Q: What does r2SCAN give for NaHoTi2O6 in Pbcm?
A: The E_f is -3.37 eV per atom.

Q: What does r2SCAN give for hexagonal YCo3Ge2 in P6/mmm, No. 191?
A: The E_f is -0.35 eV per atom.

Q: What does r2SCAN give for Li2MgSn3 in P-3m1?
A: The E_f is -0.22 eV per atom.

Task: estimate the r2SCAN result for hexagonal ThRhSn in P-62m, No. 189.
Answer: E_f -0.98 eV per atom

Task: estimate the rev-vdW-DF2 result for rhombohedral ScCl3 in R-3, No. 148.
Answer: E_f -2.32 eV per atom
In experiments on ScCl3 (R-3), the formation enthalpy is -215 kcal/mol (BiI3 type, 298 K).

Task: estimate the r2SCAN result for orthorhombic WIrPt in Pnma, No. 62.
Answer: E_f -0.29 eV per atom

Task: estimate the r2SCAN+rVV10 result for rhombohedral BaTeCl6 in R-3, No. 148.
Answer: E_f -1.56 eV per atom

Task: estimate the r2SCAN+rVV10 result for orthorhombic KTlCl in Cmcm, No. 63.
Answer: E_f -1.43 eV per atom

Q: What does r2SCAN+rVV10 give for cubic Au3TaTe4 in P-43m, No. 215?
A: The E_f is -0.19 eV per atom.

Q: What does PBEsol give for tetragonal Tc2AlB2 in P4/mbm, No. 127?
A: The E_f is -0.48 eV per atom.

Task: estimate the r2SCAN+rVV10 result for Zr5AlSb2 in I4/mcm.
Answer: E_f -0.77 eV per atom

Task: estimate the HSE06 result for MgBe(CN2)2 in C222.
Answer: E_f -0.50 eV per atom